Computed values

1. Ti3WN4 (Pm-3m): r²SCAN formation energy from the elements -1.44 eV atom⁻¹
2. SrMg3H8 (Pm-3m): r²SCAN formation energy from the elements -0.20 eV atom⁻¹
3. LiDy6S8 (Fm-3m): r²SCAN formation energy from the elements -2.30 eV atom⁻¹
4. chalcopyrite ZnSiP2: LAK formation energy from the elements -0.44 eV atom⁻¹; vs experiment: formation enthalpy = -123.9 kJ/mol
5. NaCl-type YSb: r²SCAN formation energy from the elements -1.40 eV atom⁻¹; vs experiment: formation enthalpy = -53 kcal/mol, or -1.15 eV/atom (NaCl type)
6. LaRuGe3 (I4mm): r²SCAN formation energy from the elements -0.66 eV atom⁻¹
7. PbLa2Br2 (R-3m), spin-restricted: r2SCAN+rVV10 formation energy from the elements -1.59 eV atom⁻¹
8. anti-K2NiF4-type K4OBr2: r2SCAN+rVV10 formation energy from the elements -1.66 eV atom⁻¹
9. RbBa4Sb3O (I4/mcm): r²SCAN formation energy from the elements -1.55 eV atom⁻¹
10. Ir3Si (I4/mcm): r²SCAN formation energy from the elements -0.40 eV atom⁻¹; vs experiment: formation enthalpy = -0.398 eV/atom (298 K)
11. Cu2GaAlSe4 (I-4): r²SCAN formation energy from the elements -0.66 eV atom⁻¹
12. Cu2ZnIn2S5 (Cm): r²SCAN formation energy from the elements -0.70 eV atom⁻¹
13. SrAg10Al2 (Fmmm): r²SCAN formation energy from the elements -0.12 eV atom⁻¹
14. c-ZrO2: r²SCAN formation energy from the elements -3.69 eV atom⁻¹; vs experiment: ZrO2 (phase not stated): formation enthalpy = -1090 kJ/mol (298 K)
15. Co2Sn3Se3 (R-3): r²SCAN formation energy from the elements -0.35 eV atom⁻¹
16. La2NiRhO6 (P21/c): r2SCAN+U formation energy from the elements -2.51 eV atom⁻¹
17. Hf2S (P6_3/mmc): r²SCAN formation energy from the elements -1.19 eV atom⁻¹
18. PbNb6S8 (P-3): r²SCAN formation energy from the elements -1.21 eV atom⁻¹
19. cubic perovskite SrCrO3: r²SCAN formation energy from the elements -2.68 eV atom⁻¹
20. TiNiGa (P-62m): r²SCAN formation energy from the elements -0.58 eV atom⁻¹
21. Al2GeSe (I-42d): r²SCAN formation energy from the elements -0.44 eV atom⁻¹
22. Ti3GeO8 (Cmmm): r²SCAN formation energy from the elements -2.92 eV atom⁻¹
23. Li2MnWO6 (R3): r2SCANh formation energy from the elements -2.20 eV atom⁻¹
24. HfZrSeS5 (Pm): r2SCAN+rVV10 formation energy from the elements -1.39 eV atom⁻¹